Calculated properties

compound, symmetry, case, theory, remark, result
Y2HfInN, P4/mmm, -, r2SCAN, -, volume 20.7 Å³/atom
tetragonal Zr4RhGe, #97, -, r2SCAN, -, phonon-limited resistivity at 300 K 101.4 μΩ cm
tetragonal Ti2PdSb3, #115, -, SCAN, -, formation energy -0.46 eV/atom
Ni2Ag3, R-3m, -, LDA, doubtful, net magnetic moment 0.08 μB/atom
trigonal BaAu2AgZn2, #164, -, PBEsol+D3, -, formation energy -0.40 eV/atom
triclinic ZnLuGaSe2STe, #1, -, HSE06, -, formation energy -1.04 eV/atom
tetragonal SrY3Zn2, #123, -, r2SCAN, -, "resistivity times mean free path, ρλ (along c) 22.52 10⁻¹⁶ Ω m²"
rhombohedral CdAsSe3, #148, -, r2SCAN+D4, doubtful: it includes the strain energy of another functional's geometry, formation energy -0.30 eV/atom
rhombohedral CaPdBi2O6, #146, -, SevenNet-l3i5 (machine-learned potential), -, bulk modulus 94 GPa
monoclinic In3Se2S2, #12, -, SG4, -, density of states within about 0.4 eV of the Fermi level 0.187 states/eV per atom
hexagonal Zr3NiCu2Al3, #189, -, HSE06, -, lowest optical phonon at the zone centre (negative if imaginary) 144.1 cm⁻¹
tetragonal Cu2Bi2O2SSe, #99, under uniaxial strain of +1.2% in the [001] direction, r2SCAN+D3(BJ), -, lowest optical phonon at the zone centre (negative if imaginary) 47.83 cm⁻¹
rhombohedral AlSiTe, #166, -, rev-vdW-DF2, -, bulk modulus 32 GPa
Ta3MoZn2C2, P3m1, -, HSE06, -, volume 14.0 Å³/atom
Al3NP2, P-4m2, -1.5% uniaxial strain along [001], PBEsol, without LO-TO splitting, highest zone-center phonon frequency 566 cm-1
Sn3Pb2Si3, Amm2, -, r2SCAN, without LO-TO splitting, highest zone-center phonon frequency 384 cm-1
tetragonal MoCoAl2, #123, -, TM, not the ground state; doubtful, density of states within about 0.2 eV of the Fermi level 0.822 states/eV per atom; mean Fermi velocity 2.869 10⁵ m/s
tetragonal Cs2K2OAt2, #139, -, PBE0, -, volume 43.0 Å³/atom
trigonal CaSiSeO6, #149, lattice fixed to that of CaGeSeO6, HSE06, -, calculated smallest direct gap 5.044 eV
tetragonal ordered MgS0.8Te0.2, #119, +1.5% biaxial strain parallel to (001), HSE06, -, "calculated smallest direct gap 2.931 eV; energy relative to the unstrained cell 1.505 meV/atom; mean in-plane stress, positive in tension 0.650 GPa"
tetragonal ScZrIn6, #123, -, PBEsol, without LO-TO splitting, highest zone-center phonon frequency 189 cm-1
tetragonal InAl2P2Bi, #119, -, PBEsol, -, elastic Debye temperature 292.7 K
tetragonal ordered Ba0.5Sr1.5CuO2Se, #107, -, LDA, doubtful: it includes the strain energy of another functional's geometry, formation energy -2.19 eV/atom
GePb2SiC3Sn, P1, -, HSEsol, -, calculated band gap 0.48 eV